DFT results

Calculations on RuHfSr₂O₆ (space group I4/m) (+2% biaxial strain in the (100) plane, other dimensions held) with PBEsol yield a calculated Eg of 0.00 eV. Calculations on Zn₂CdMgTe₄ (space group Pm) (-2.25% biaxial strain in the (001) plane) with PBE+D3 yield a calculated Eg of 1.26 eV. With PBE0@PBE, we obtain for InAl3O6 (space group Cm) a calculated Eg of 4.97 eV. With PBE, we obtain for MoRu11 (space group R32) (-0.5% uniaxial strain along [1-100]) a calculated Eg of 0.00 eV.